1. FeC₂ [#58], on the lattice of FeN2: GGA-PBEsol density of states within about 0.4 eV of the Fermi level 0.787 states/eV per atom, spin polarisation near the Fermi level -33.79 %, highest zone-centre vibration of the computed cell 1412 cm⁻¹, largest spin moment on one atom 0.371 μB
2. Pt₅S₃Se₅Te₂ [#156], -3% biaxial strain in the (0001) plane: r2SCAN+D3(BJ) density of states within about 0.4 eV of the Fermi level 0.203 states/eV per atom, energy relative to the unstrained cell 21.37 meV/atom, mean in-plane stress, positive in tension -5.278 GPa
3. GeP2 [Pa-3], at 4 GPa: LDA+SOC density of states within about 0.4 eV of the Fermi level 0.242 states/eV per atom
4. TaPt₂ [#63]: LDA density of states within about 0.4 eV of the Fermi level 0.498 states/eV per atom
5. Ga₂AlN₂P [#156]: WC density of states within about 0.4 eV of the Fermi level 0.063 states/eV per atom
6. MnFeSi₄ [#123]: TM density of states within about 0.4 eV of the Fermi level 0.449 states/eV per atom, spin polarisation near the Fermi level -29.16 %, largest spin moment on one atom 0.589 μB
7. Lu₄HfZrN₆ [#12]: r²SCAN density of states within about 0.4 eV of the Fermi level 0.168 states/eV per atom, highest zone-centre vibration of the computed cell 585.1 cm⁻¹, energy of mixing from Lu2HfN3 and Lu2ZrN3 in the P-3m1 structure -0.344 meV/atom
8. TiMoTe₄ [#59]: SCAN+rVV10 density of states within about 0.4 eV of the Fermi level 0.647 states/eV per atom
9. TaVB₄ [#191], 1 + 1 superlattice: HSE density of states within about 0.4 eV of the Fermi level 0.301 states/eV per atom
10. Pt4AgTi5 [Pmmm]: BLYP density of states within about 0.4 eV of the Fermi level 1.073 states/eV per atom
11. Zr3Sc3Ru2Pd4 [I4/mmm], -0.8% biaxial strain in the (110) plane: TM density of states within about 0.4 eV of the Fermi level 0.687 states/eV per atom
12. NaAuF2 [P21/m]: LDA density of states within about 0.4 eV of the Fermi level 0.286 states/eV per atom
13. Mo₃SnS₇Te [#156], +1% uniaxial strain along [1-100]: rVV10 density of states within about 0.4 eV of the Fermi level 0.119 states/eV per atom, energy relative to the unstrained cell 0.953 meV/atom, uniaxial stress, positive in tension 1.485 GPa
14. SnPbSi2CGe3 [Cm]: LDA density of states within about 0.4 eV of the Fermi level 0.149 states/eV per atom
15. Cu2SiO4 [I-42d], +0.8% biaxial strain in the (001) plane: MS-B86bl density of states within about 0.4 eV of the Fermi level 0.417 states/eV per atom, spin polarisation near the Fermi level -64.81 %, largest spin moment on one atom 0.706 μB
16. V4Pd [Fmmm]: GGA-PBEsol density of states within about 0.4 eV of the Fermi level 1.300 states/eV per atom
17. Ti₂TaNbCu₈ [#12], -1% biaxial strain in the (010) plane: r2SCAN+SOC density of states within about 0.4 eV of the Fermi level 0.427 states/eV per atom
18. MnAu7 [I4/mmm], on the lattice of MnPt7: GGA-PBEsol density of states within about 0.4 eV of the Fermi level 0.432 states/eV per atom, highest zone-centre vibration of the computed cell 222.2 cm⁻¹, largest spin moment on one atom 3.975 μB
19. Pt₃Au₆ZnHg₂ [#35], -2% biaxial strain in the (100) plane: HSEsol density of states within about 0.4 eV of the Fermi level 0.241 states/eV per atom, mean in-plane stress, positive in tension -2.443 GPa
20. ZrVGe [#139]: r2SCAN+rVV10 density of states within about 0.4 eV of the Fermi level 0.570 states/eV per atom
21. Zr₅TiSn₂ [#139]: GAM density of states within about 0.4 eV of the Fermi level 1.331 states/eV per atom
22. Sc₂MnRu₂Sn [#12]: r2SCAN+rVV10 density of states within about 0.4 eV of the Fermi level 0.367 states/eV per atom, spin polarisation near the Fermi level -6.13 %, largest spin moment on one atom 3.755 μB
23. TaWMo₂S₈ [#156], on the lattice of TaWV2S8: SCAN+rVV10 density of states within about 0.4 eV of the Fermi level 0.176 states/eV per atom
24. Mo2SSe3 [P-3m1], on the lattice of Ti2SSe3: rVV10 density of states within about 0.4 eV of the Fermi level 0.784 states/eV per atom
25. ZrTi₇N₄ [#44]: LDA density of states within about 0.4 eV of the Fermi level 0.546 states/eV per atom
26. Hf2Pd3Pt3 [Fmmm]: GGA-PBEsol density of states within about 0.4 eV of the Fermi level 0.269 states/eV per atom, shear modulus (Hill average) 112.5 GPa, Young's modulus (Hill average) 290.5 GPa, highest zone-centre vibration of the computed cell 217.1 cm⁻¹, energy of mixing from HfPd3 and HfPt3 in the Pm-3m structure -23.64 meV/atom, Poisson's ratio (Hill average) 0.291
27. TiNbAl2 [Pmn21]: HSE12s density of states within about 0.4 eV of the Fermi level 0.481 states/eV per atom, shear modulus (Hill average) 85.50 GPa, Young's modulus (Hill average) 214.2 GPa, highest zone-centre vibration of the computed cell 378.7 cm⁻¹, energy of mixing from TiAl and NbAl in the Pnma structure -13.35 meV/atom, Poisson's ratio (Hill average) 0.253
28. Ni4Se3O [I-42m]: AM05 density of states within about 0.4 eV of the Fermi level 0.888 states/eV per atom
29. Pd2PtSe6 [R-3]: r2SCAN+rVV10 density of states within about 0.4 eV of the Fermi level 0.347 states/eV per atom, highest zone-centre vibration of the computed cell 232.3 cm⁻¹, energy of mixing from PdSe2 and PtSe2 in the P-3m1 structure 4.356 meV/atom
30. Pt3RhCu2Al6 [I4mm]: r²SCAN density of states within about 0.4 eV of the Fermi level 0.326 states/eV per atom
31. RuPdAl2 [P4/mmm]: GGA-PBEsol density of states within about 0.4 eV of the Fermi level 0.263 states/eV per atom, shear modulus (Hill average) 107.7 GPa, Young's modulus (Hill average) 274.0 GPa, highest zone-centre vibration of the computed cell 342.9 cm⁻¹, Poisson's ratio (Hill average) 0.272, longitudinal speed of sound in a polycrystal 6.526 km/s
32. Pb9Te2Se [C2/m]: AM05 density of states within about 0.4 eV of the Fermi level 0.522 states/eV per atom